Simulation summary

| Compound | Case | Theory | Remark | Position of the +1/-1 charge transition level relative to the valence-band maximum of 4H-SiC [eV] | E$_{C}$ − ε(+1/-1) of 4H-SiC [eV] | ε(+1/-1) − E$_{VBM}$, a-SiO$_{2}$ [eV] | CTL (+1/-1) depth below the a-SiO$_{2}$ CBM [eV] |
|---|---|---|---|---|---|---|---|
| H_i near the SiO$_{2}$/4H-SiC(1$\bar{1}$00) interface | 0.9 Å into the amorphous SiO2 from interface 1, bonded to 1 O at charge +1, bonded to 1 O at charge -1 | DFT-HSE06 | one site in one model; the H stays a proton, with its electrons on the stack's own atoms; this method missed its lab check | 1.69 | 1.45 | 3.86 | 3.62 |